DFT results

At the PBEsol level, the (010) surface of NaGaO2 (space group Pna21) (7.2 Å film) shows an IP of 5.8 eV.

At the PBEsol level, a neutral missing iridium atom (v(Ir)) (site 2 of 2) in BaIr (space group P63/mmc) (32-atom supercell) shows a DOS within ~0.4 eV of EF of 1.143 states/eV per atom.

At the HSE06 level, neutral cobalt on the rhodium site (Co(Rh)) in TaRhCoZn (space group I-4m2) (32-atom supercell) shows a DOS within ~0.4 eV of EF of 0.265 states/eV per atom.

At the BEEF-vdW level, a neutral Ru vacancy (14-fold site) in Hf5Ru6Sn (space group Immm) (24-atom cell) shows a DOS within ~0.4 eV of EF of 0.346 states/eV per atom.

At the PBEsol level, a neutral As-on-Ga antisite (site 3 of 4) in Ga2Al2N3As (space group Cm) (32-atom cell, from the pure elements) (remark: doubtful: it relaxed to a cell whose proportions differ from the given one's by over 8%) shows a formation energy of 2.0 eV.

According to HSE06, a neutral missing scandium atom (v(Sc)) (site 1 of 4) in Sc7Ga3N2 (space group Cmmm) (24-atom supercell, referenced to the pure elements) (remark: doubtful: it includes the strain energy of another functional's geometry) has a formation energy of 2.5 eV.

According to r2SCAN, the HfTiNi2(100) surface (space group P21/m) (4.7 Å thick) has a workfunction of 4.0 eV.

According to HSE06, a neutral B vacancy (site 1 of 2) in ErAl3B4O12 (space group R32) (40-atom cell) (remark: doubtful) has a calculated widest DOS gap near the Fermi level EF of 2.780 eV and a calculated highest occupied to lowest unoccupied eigenvalue gap of 1.338 eV.

According to PET-OMat-S (machine-learned potential), SrCa8Pd6 (space group R-3) has an E_f of -0.6 eV per atom.

At the PBEsol level, PdAuBi4 (space group P21/c) shows a DOS within ~0.4 eV of EF of 0.465 states/eV per atom.

At the PBEsol+SOC level, Ca2Cr3O8 (space group C2/m) shows a magnetization M of 0.5 μB per atom.

According to WC, CeAu4ZnGa (space group I-4m2) has a DOS within ~0.4 eV of EF of 1.505 states/eV per atom, a spin polarization ratio near the Fermi energy of 41.26 % and a max. atomic spin moment ms of 0.476 μ_B.

At the PBEsol level, iron-site gallium (Ga(Fe)) in LaFeCN (space group P4/nmm) (substituted fraction x = 1/8) shows a DOS within ~0.4 eV of EF of 0.457 states/eV per atom, a spin polarization ratio near the Fermi energy of -0.99 %, a total spin magnetic moment of the cell of 1.218 μ_B and a max. atomic spin moment ms of 0.442 μ_B.

According to WC, Pd11PtAl4 (space group Amm2) has a DOS within ~0.4 eV of EF of 0.619 states/eV per atom.

According to optPBE-vdW, ruthenium-site iron (Fe(Ru)) in filled skutterudite BaRu4Sb12 (substituted fraction x = 1/8) (remark: doubtful: it includes the strain energy of another functional's geometry) has a substitution energy of 0.6 eV.

According to MACE-MPA-0+D3(BJ) (machine-learned potential), InAsO4 (space group I41/amd) has a compression modulus of 134 GPa.

At the r2SCAN level, the PbO2(001) surface (space group Pnma) (11.3 Å thick) shows a surface energy γ of 1.3 J m-2.

At the PBEsol level, the Co3PtPd(11-20) surface (space group R3m) (5.3 Å thick) shows a DOS within ~0.2 eV of EF of 1.141 states/eV per atom, a spin polarization ratio near the Fermi energy of -76.05 % and a max. atomic spin moment ms of 2.050 μ_B.

At the r2SCAN level, Sn2Si6C2Ge5P (space group P1) (closely spaced impurity pair) shows a closest separation of the P atom pair of 3.597 angstrom.

At the PET-OMAD-S (machine-learned potential) level, a Rb dopant on a K site in TaHfK$_2$O$_6$ (space group Fm$\bar{3}$m) (1 in 8) shows a substitution energy of 0.3 eV.

In the lab, Fe2O3 (R-3c) shows a work function of 5.4 eV (average for clean surface). At the r2SCAN level, the (100) surface of Rh2O3(II)-type Fe2O3 (space group Pbcn) (3.4 Å film) shows a workfunction of 5.5 eV.

At the HSE06 level, the (001) surface of BiAlO3 (space group Pcca) (14.7 Å film) shows an avg. NN distance rNN of 1.841 angstrom, an extent of the slab's atomic coordinates along the surface normal of 12.89 angstrom and a shortest interatomic contact of 1.706 angstrom.

According to PBEsol, neutral cobalt on the gold site (Co(Au)) in AuCoO2 (space group P63/mmc) (32-atom supercell, referenced to the pure elements) (remark: doubtful: the run may have ended in a false, metastable or unconverged electronic or spin state) has a formation energy of 0.3 eV.

According to vdW-DF2, the LaTaO4(001) surface (space group I41/a) (5.7 Å thick) has an IP of 7.0 eV.